First-principles data

## Na4PtO5 (space group I4/m, #87)
r²SCAN results
relative mass loss Δm/m_0 for the first O2 release step: 4.4 %

## LiSr2IrO6 (space group P1)
r²SCAN results
relative mass loss Δm/m_0 for the first O2 release step: 1.9 %

## Ca6RuO8 (space group Fm-3m, #225)
r²SCAN results
relative mass loss Δm/m_0 for the first O2 release step: 6.8 %

## Na2CoTeO6 (space group R3, #146)
r2SCAN+U results
relative mass loss Δm/m_0 for the first O2 release step: 3.2 %

## WSi2O6 (space group C2/c, #15)
r2SCAN+U results
relative mass loss Δm/m_0 for the first O2 release step: 9.5 %

## Sn8W8O33 (space group P1, #1)
r2SCAN+U results
relative mass loss Δm/m_0 for the first O2 release step: 1.3 %

## PbSn3O8 (space group P2/m, #10)
r2SCAN+rVV10 results
relative mass loss Δm/m_0 for the first O2 release step: 1.4 %

## BaLaCuTiO6 (space group P4/mmm)
r²SCAN results
relative mass loss Δm/m_0 for the first O2 release step: 1.7 %